First-principles data

Tl3AsSe2S (Cm) by r2SCAN meta-GGA => lattice constant a 7.545 Å, lattice parameter b 9.898 Å, c lattice constant 6.250 Å
trigonal ordered W0.5Mo0.5N (P3m1, No. 156), S-for-N substitution (S_N) (site 1 of 8), 12.5% S substitution by r2SCAN meta-GGA => lattice constant a 2.873 Å, c lattice constant 23.74 Å, ⟨d⟩ from the doped site to its 6 NNs 2.498 Å, per-atom volume change ΔV/V_0 4.975 %